First-principles data

Calculations on monoclinic nickel iron oxide (Ni7Fe10O24) (space group C2/m) with r2SCAN yield an EFM − E_min (minimum over collinear and non-collinear orders) of 260 meV per magnetic atom.
With r²SCAN+U+rVV10, we obtain for CdMnGeO4 (space group Pnma) an EFM − E_min (minimum over collinear and non-collinear orders) of 9 meV per magnetic atom.